DFT results

Ir$_5$TiMg$_2$Si$_2$ (space group P4/mbm) by r2SCAN → average interband ε₂ between 800 and 2500 nm 28
Ga$_3$CuCa$_3$Si$_2$ (space group P$\bar{6}$2m) by r2SCAN → average interband ε₂ between 800 and 2500 nm 28